CuNi₂Co [C2/m], under biaxial strain of +2% in the (001) plane, other dimensions fixed
functional: PET-OMat-S (machine-learned potential)
energy relative to the unstrained cell: 11.15 meV/atom
mean in-plane stress, positive in tension: 7.778 GPa

Cd₄RbAs₃ [R3̄m], (0001) biaxial strain, ε = +2%
functional: LDA
energy relative to the unstrained cell: 6.384 meV/atom
mean in-plane stress, positive in tension: 1.946 GPa

MnCo4Ni3 [P-4m2], +2% uniaxial strain along [001]
functional: MACE-MPA-0 (machine-learned potential)
energy relative to the unstrained cell: 2.551 meV/atom
uniaxial stress, positive in tension: 3.771 GPa

RuHfBa₂O₆ [P4/mmm], (001) biaxial strain, ε = +1.6%
functional: PBEsol
remark: not the ground state; doubtful
energy relative to the unstrained cell: 7.560 meV/atom

Hf₂ZrSr₃O₉ [P4/mmm], under biaxial strain of -2.25% in the (110) plane, other dimensions fixed
functional: PBEsol
energy relative to the unstrained cell: 19.42 meV/atom
mean in-plane stress, positive in tension: -10.18 GPa

LiCo2GaO4 [C2/m], +3% biaxial strain in the (001) plane
functional: PBEsol
energy relative to the unstrained cell: 9.473 meV/atom
mean in-plane stress, positive in tension: 5.221 GPa

Li2MgPb [P63/mmc], -1.2% biaxial strain in the (10-10) plane
functional: SevenNet-0 (machine-learned potential)
energy relative to the unstrained cell: 0.865 meV/atom
mean in-plane stress, positive in tension: -0.515 GPa

β-Mo₂HfO₈ [C2/c], (001) biaxial strain, ε = -1%
functional: PBEsol
energy relative to the unstrained cell: 1.959 meV/atom
mean in-plane stress, positive in tension: -2.197 GPa